Simulation summary

According to PBE+D3(BJ), NaTl-type LiZn(111) surface (17.8 Å film) (remark: doubtful: the k-mesh, or the interpolation on it, may be too coarse) has a density of states within about 0.2 eV of the Fermi level of 0.353 states/eV per atom.
At the r2SCAN+rVV10 level, the iron palladium silicide FePdSi4 (space group No. 166) shows a density of states within about 0.2 eV of the Fermi level of 0.373 states/eV per atom.
According to LDA, Heusler Ru2TiSn(110) surface (space group No. 225) (8.8 Å film) (remark: doubtful) has a density of states within about 0.2 eV of the Fermi level of 0.590 states/eV per atom.
According to LDA, the (10-10) surface of scandium ruthenium germanide ScRuGe (space group No. 189) (5.9 Å film) has a density of states within about 0.2 eV of the Fermi level of 0.852 states/eV per atom.
At the r2SCAN level, RuRh2CoAl4 intermetallic (space group No. 99) shows a density of states within about 0.2 eV of the Fermi level of 0.265 states/eV per atom.
At the PBEsol level, the (010) surface of nickel germanide NiGe (space group No. 59) (6.7 Å film) shows a density of states within about 0.2 eV of the Fermi level of 0.388 states/eV per atom.
At the PBE level, FeW3 intermetallic (space group No. 225) shows a density of states within about 0.2 eV of the Fermi level of 0.540 states/eV per atom, a mean Fermi velocity of 3.130 10⁵ m/s, a spin polarisation near the Fermi level of 16.59 % and a largest spin moment on one atom of 2.001 μB.
At the r2SCAN+rVV10 level, a sheet of 1T-VTe2 (space group P-3m1) (2 layers) shows a density of states within about 0.2 eV of the Fermi level of 0.565 states/eV per atom, a spin polarisation near the Fermi level of 70.28 % and a largest spin moment on one atom of 1.531 μB.
At the PBE level, a thin (110)-oriented layer of silver selenide AgSe (about 10 Å thick) shows a density of states within about 0.2 eV of the Fermi level of 0.928 states/eV per atom.
According to PBEsol, the (010) surface of hafnium zirconium titanium nitride Hf2ZrTiN4 (space group No. 12) (6.3 Å film) has a density of states within about 0.2 eV of the Fermi level of 0.468 states/eV per atom.
According to PBEsol, hexagonal VSi2 has a density of states within about 0.2 eV of the Fermi level of 0.587 states/eV per atom.
At the vdW-DF-C09 level, the (100) surface of strontium silver cobalt arsenide SrAgCoAs2 (space group No. 129) (8.7 Å film) shows a density of states within about 0.2 eV of the Fermi level of 0.692 states/eV per atom.
According to PBE, TaTiRu2 (space group P4/mmm) has a density of states within about 0.2 eV of the Fermi level of 0.770 states/eV per atom and a mean Fermi velocity of 3.164 10⁵ m/s.
At the LDA (VWN) level, the (11-20) surface of LiPd intermetallic (space group No. 187) (8.2 Å film) (remark: doubtful) shows a density of states within about 0.2 eV of the Fermi level of 0.448 states/eV per atom.
According to r2SCAN, pyrite-type PdSe2(001) surface (12.5 Å film) has a density of states within about 0.2 eV of the Fermi level of 0.394 states/eV per atom.
According to PBEsol, C40 NbSi2(0001) surface (space group No. 180) (10.9 Å film) has a density of states within about 0.2 eV of the Fermi level of 0.750 states/eV per atom.
According to PBE, the (100) surface of PtHgPb4 (space group I422) (15.1 Å film) has a density of states within about 0.2 eV of the Fermi level of 0.542 states/eV per atom.
According to PBE, a (110) film of MgIn (about 9 Å thick ({100} on the underlying cubic axes)) has a density of states within about 0.2 eV of the Fermi level of 0.482 states/eV per atom.
At the PBEsol level, the (11-20) surface of CoCu (space group P-6m2) (7.4 Å film) shows a density of states within about 0.2 eV of the Fermi level of 1.110 states/eV per atom, a spin polarisation near the Fermi level of -72.94 % and a largest spin moment on one atom of 1.802 μB.
At the PBE+D3(BJ) level, the tantalum niobium sulfide TaNbS4 (space group No. 8) shows a density of states within about 0.2 eV of the Fermi level of 0.751 states/eV per atom.
According to PBE+D3(BJ), a freestanding sheet of HfSTe (space group No. 12) (1 layer) (remark: doubtful) has a density of states within about 0.2 eV of the Fermi level of 0.153 states/eV per atom.
According to PBE+D3(BJ), the silver telluride Ag4Te3 (space group No. 166) has a density of states within about 0.2 eV of the Fermi level of 0.551 states/eV per atom.
According to PBEsol, the (110) surface of TiRuAgAl (space group F-43m) (4.4 Å film) has a density of states within about 0.2 eV of the Fermi level of 0.896 states/eV per atom.
According to r2SCAN, the (100) surface of CoNiAl2 intermetallic (space group No. 4) (9.1 Å film) has a density of states within about 0.2 eV of the Fermi level of 0.547 states/eV per atom.
At the PBEsol level, the (10-10) surface of tantalum nitride TaN (space group No. 189) (16.5 Å film) shows a density of states within about 0.2 eV of the Fermi level of 0.238 states/eV per atom.
At the r2SCAN+D3(BJ) level, Zn3SiSe (space group No. 156) shows a density of states within about 0.2 eV of the Fermi level of 0.148 states/eV per atom.
According to PBEsol, the (100) surface of molybdenum cobalt silicide MoCoSi (space group No. 62) (12.1 Å film) has a density of states within about 0.2 eV of the Fermi level of 0.956 states/eV per atom.
At the PBE level, the (001) surface of manganese selenide MnSe (space group No. 225) (5.1 Å film) shows a density of states within about 0.2 eV of the Fermi level of 0.726 states/eV per atom, a spin polarisation near the Fermi level of -1.74 % and a largest spin moment on one atom of 3.864 μB.
According to PBE, the (11-20) surface of platinum copper gallium arsenide PtCuGaAs (space group No. 156) (5.7 Å film) has a density of states within about 0.2 eV of the Fermi level of 0.315 states/eV per atom.
At the PBEsol level, the (100) surface of PtGe2 (space group Pnnm) (14.4 Å film) shows a density of states within about 0.2 eV of the Fermi level of 0.455 states/eV per atom.
According to PBEsol, PtPdSi2 (space group Pmc21) has a density of states within about 0.2 eV of the Fermi level of 0.249 states/eV per atom.
According to vdW-DF-cx, a (111) film of TiPt3 (about 9 Å thick) has a density of states within about 0.2 eV of the Fermi level of 0.511 states/eV per atom.